## Rb2Ag5Au5 (Pmmm), (010) surface, another cut
r2SCAN results
E_surf: 0.65 J m-2

## theta-tantalum nitride
r2SCAN results
enthalpy of formation: -1.34 eV per atom
expt.: TaN (phase not stated): formation enthalpy = -58.2 kcal/mol, or -1.26 eV/atom (298 K)

## TiV₃Mo₂Si₂ (C2)
r2SCAN results
density: 6.79 g/cm^3
cohesion energy: 5.40 eV per atom
DOS(EF): 0.974 per eV per atom

## Mo₂Si₂O₇ (P2₁/c)
r²SCAN+U, at 300 K with vibrations results
finite-temperature volume V at 300 K (r²SCAN+U, vibrations included): 11.74 Å3/atom